Compound  Symmetry  Method  Field gradient Vzz (Ni) [×10²¹ V/m²]  Field gradient's asymmetry (Ni)  Quadrupole coupling size (Ni) [MHz]  Highest NQR line (Ni) [MHz]
FeCoNi2  Cmmm  DFT-r2SCAN  -0.82  0.55  3.20  1.68